{"compound": "H at the Cu(111)/C-terminated 3C-SiC(-1-1-1) coincidence interface", "system": "1 solute per 0.72 nm², 13:9 surface unit cell match, twist angle 13.9°, SiC strain -1.4% and -1.4%", "method": "GGA-PBEsol", "remark": "the same calculation in r2SCAN missed its lab check; an idealized interface, with no sites tried inside the SiC", "change in Griffith work of interfacial separation per solute atom (Rice-Wang, negative if embrittling), solute on the copper fracture surface [eV]": -0.47}
{"compound": "amorphous In-Zn-O with In:Zn = 2:1", "system": "In atom (bonded to 6 O; 3.78 Å from the defect) at interstitial H (charge -1; as a hydroxyl; nearest metals Zn at 2.5 Å, Zn at 2.6 Å, In at 2.6 Å, In at 2.6 Å and In at 2.8 Å)", "method": "LAK on r2SCAN geometries", "remark": "such values missed their lab check, which had only other elements; a learned potential made the glass; it may ionize in a larger cell; metals trap two of the electrons, and in HSE06 such forms are almost never as stable as charge +1; includes a lasting rearrangement of the glass", "¹¹⁵In NMR quadrupolar coupling parameter C_Q [MHz]": -182}
{"compound": "doubly H-occupied O vacancy in amorphous indium gallium oxide (In/Ga = 1/5)", "system": "site-averaged, EF at the CBM, relative to ½O2 and ½H2", "method": "r²SCAN", "remark": "a learned potential made the glass; not checked against measurements", "defect formation energy, q = +2 [eV]": 3.75, "defect formation energy, q = 0 [eV]": 4.20}
{"compound": "reaction Hf(N(CH3)2)2* → Hf(N(CH3)2)* + N(CH3)2* on Si-terminated HfSi(210) (axes b < c < a)", "method": "optB88-vdW//rev-vdW-DF2", "remark": "this method puts whole depositions too far uphill", "reaction energy for separately adsorbed reactants and products [eV]": 1.05}
{"compound": "rock salt AlN with Be on 2.08% of the cation sites and O on 2.08% of the anion sites", "system": "stress-free, one quasi-random Al47BeN47O cell", "method": "GGA-PBEsol", "remark": "the same calculation in r2SCAN+rVV10 missed its lab check", "total energy relative to the wurtzite structure [meV per formula unit]": 213.9}
{"compound": "interstitial O in amorphous In-Ga-Zn oxide (In:Ga:Zn = 4:1:1)", "system": "at a site where it rests at charge 0 as a peroxide ion, with O bonded to Ga at 1.89 Å, In at 2.26 Å, and O bonded to Zn at 1.98 Å, In at 2.21 Å, Ga at 2.21 Å", "method": "HSE", "remark": "a learned potential made the glass; not checked against measurements, and a related check on crystals missed; one site in one model; includes a lasting rearrangement of the glass", "trap level Et − Ev (0/2-) [eV]": 1.32}
{"compound": "loss of one H atom from adsorbed C2H4 to the Co/Si-terminated CoSi2(110) surface, leaving CH2CH* and H*", "method": "r2SCAN+rVV10//rev-vdW-DF2", "remark": "the same calculation in rev-vdW-DF2 missed its lab check", "barrier height from the adsorbed reactant to the transition state [eV]": 0.89, "transition-state energy referenced to the vapour-phase reactant [eV]": -0.72}
{"compound": "single N atom adsorbed on Cu(100)", "method": "r2SCAN+rVV10", "shortest distance to an Cu atom at the most stable adsorption site [Å]": 1.89, "had at the global-minimum site (zero at the clean surface's outermost atom) [Å]": 0.45, "net Bader charge at the lowest-energy adsorption site [e]": -1.18, "magnitude of the Hirshfeld atomic spin population N↑ − N↓ of the adatom at the minimum-energy site [Bohr magnetons]": 0.00}